MS1 run on RuNbO4 (P-421m, No. 113), N at the O position (N_O) (next to 1 Nb and 2 Ru), 1-in-16 replacement (remark: doubtful: it includes the strain energy of another functional's geometry) finished: substitution energy = 2.67 eV
HISS run on IrPt3 (Pm-3m), Ni substituting for Ir, 1 in 8 finished: near-Fermi-level density of states (DOS, window half-width ≈ 0.4 eV) = 0.939 states/eV per atom
DFT-r2SCAN run on Sc4AsSb3 (Cmmm, No. 65), Ge at the As position (Ge_As), 1-in-4 replacement finished: near-Fermi-level density of states (DOS, window half-width ≈ 0.4 eV) = 0.176 states/eV per atom
r2SCAN+rVV10 run on TaWReS6, Cl at the S position (Cl_S) (next to 1 Re and 2 W) in a sheet, 1-in-30 replacement (remark: doubtful) finished: conduction band minimum below the vacuum level = 4.52 eV
DFT-HSE06 run on NaSr2LaS4 (P2/m, No. 10), neutral vacancy on the Sr sublattice (V_Sr) (site 2 of 2), 32-atom supercell finished: theoretical largest energy gap near the Fermi level = 1.803 eV, theoretical E_gap (HOMO-LUMO) = 0.415 eV, cell spin magnetic moment = 2 μ_B, highest spin magnetic moment among all atomic sites = 0.417 μ_B
BLYP run on (100) Ir2Co surface (C2/m, No. 12), slab thickness = 18.6 Å finished: near-Fermi-level density of states (DOS, window half-width ≈ 0.2 eV) = 1.303 states/eV per atom, spin polarisation of the electronic states near the Fermi level = -6.52 %, highest spin magnetic moment among all atomic sites = 1.546 μ_B
DFT-HSE06 run on Mn2Ge, (10-10) surface slab, ≈14-Å-thick layer finished: near-Fermi-level density of states (DOS, window half-width ≈ 0.2 eV) = 0.296 states/eV per atom, spin polarisation of the electronic states near the Fermi level = -11.65 %, highest spin magnetic moment among all atomic sites = 4.118 μ_B
DFT-PBEsol run on Ag3Sn (Imm2), (100) surface, 4.7 Å film finished: γ_surf = 0.83 J m⁻²
rVV10 run on Ta5As2P3 (P-6m2, No. 187), Sb at the P position (Sb_P) (site 2 of 2), 1-in-9 replacement finished: near-Fermi-level density of states (DOS, window half-width ≈ 0.4 eV) = 0.188 states/eV per atom
DFT-HSE06 run on In5Se8 (I-4m2), Pb substituting for In (6-fold site), 1 in 10 (remark: doubtful: the average over energy may be far from the value at the Fermi level itself, and can even change the other way) finished: near-Fermi-level density of states (DOS, window half-width ≈ 0.4 eV) = 0.570 states/eV per atom
LAK run on Tl2Pd3Se4 (Fmmm, No. 69) finished: theoretical band gap Eg = 0.43 eV
vdW-DF-cx run on Ca3Pt4Si2 (C2/m, No. 12) finished: near-Fermi-level density of states (DOS, window half-width ≈ 0.2 eV) = 0.528 states/eV per atom